Compound, Space group, Functional, Result
NdBO₃, No. 62, r²SCAN, field gradient Vzz (B) 2.74 ×10²¹ V/m²; field gradient's asymmetry (B) 0.05; quadrupole coupling size (B) 2.69 MHz; highest NQR line (B) 1.34 MHz
PtAuGa₄, No. 123, r²SCAN, plasma frequency 7.47 eV; rms Fermi velocity 10.6 ×10⁵ m/s; resistivity times mean free path 9.81 ×10⁻¹⁶ Ω m²; lowest plasma frequency 7.13 eV; highest plasma frequency 7.64 eV; resistivity times mean free path along best axis 9.37 ×10⁻¹⁶ Ω m²